Computed values

At the r2SCAN+rVV10 level, N2 adsorbed on bare rutile TiO2(110) (coverage 0.87 per nm², intact) shows a deformation energy of the substrate of 0.03 eV, an adsorbate strain energy (distortion/interaction analysis) of 0.00 eV, an interaction term of the adsorption energy, with adsorbate and surface in their deformed geometries of -0.41 eV, a nonlocal dispersion component of E_ads of -0.13 eV, a change in zero-point vibrational energy on adsorption of 0.04 eV and a highest harmonic vibrational frequency of the adsorbate of 2439 cm-1.

At the r2SCAN+rVV10 level, EtSH adsorbed on bare tetragonal W2N(001), of the β-Mo2N type (molecularly adsorbed at 0.68 per nm²) (remark: the surface is metastable, as it has a lower form; at best metastable, as a reacted form is lower in r2SCAN+rVV10) shows a deformation energy of the substrate of 0.14 eV, an adsorbate strain energy (distortion/interaction analysis) of 0.04 eV, an interaction term of the adsorption energy, with adsorbate and surface in their deformed geometries of -1.82 eV and a nonlocal dispersion component of E_ads of -0.40 eV.